First-principles data

Crystal	Space group	Case	Method	Energy difference ΔE with respect to the unstrained lattice [meV atom⁻¹]	Uniaxial normal stress (compression negative) [GPa]
SnGeSi2O8	No. 5	uniaxial [100] strain of -1%	GGA-PBE	0.250	-0.298